Computed values

Compound, Symmetry, System, Theory, Result, observed
TiWO4, P-1, no spin, DFT (r2SCAN), volume 10.6 Å³/atom, -
elemental tin, P-4m2, -, r2SCAN+rVV10, formation energy 0.14 eV/atom, "Sn (grey, Fd-3m): formation enthalpy -2.1 kJ/mol, or -0.0218 eV/atom (298 K)"
Li7SbSe2(116) slab, I4/mmm, -, DFT (r2SCAN), surface energy 0.49 J/m2, -
MoNi4P, P21/m, -, DFT (r2SCAN), density 8.84 g/cm³; energy above competing phases 32 meV/atom; cohesive energy 4.89 eV/atom; states at Fermi level 0.86 per eV per atom, -
Zn4Ge5As6Te, F-43m, -, DFT (r2SCAN), density 5.35 g/cm³; cohesive energy 3.00 eV/atom; states at Fermi level 0.013 per eV per atom, -
BiRh3S6, P21, -, r2SCAN+rVV10, net magnetic moment 0.00 μB/atom, -
Sn2VO3(BO3), P21, -, r2SCAN+rVV10, formation energy -2.15 eV/atom, -
Th2GaSi3, Imm2, -, DFT (r2SCAN), bulk modulus 107 GPa, -
sodium metaantimonate(110) slab, I41, -, DFT (r2SCAN), surface energy 0.52 J/m2, -
Ti3B, Pnma, -, DFT (r2SCAN), density 4.53 g/cm³; energy above competing phases 86 meV/atom; cohesive energy 5.42 eV/atom; states at Fermi level 0.25 per eV per atom, -
ordered ZnTe0.75Se0.25, P-43m, -, hybrid DFT (HSE06), calculated least direct gap 2.03 eV; calculated band gap with spin-orbit coupling 1.76 eV, -
YRh(BO3)2, P2/c, -, DFT (r2SCAN), net magnetic moment 0.00 μB/atom, -
Li5Rh3O8, R-3m, -, DFT (r2SCAN), calculated band gap 0.00 eV, -
BaY3Si2, P21/m, -, DFT (r2SCAN), formation energy -0.55 eV/atom, -
Cs3SmSb2, Pccm, -, r2SCAN+rVV10, formation energy -0.82 eV/atom, -
Ti5Cr2C7, P-1, -, DFT (r2SCAN), net magnetic moment 0.00 μB/atom, -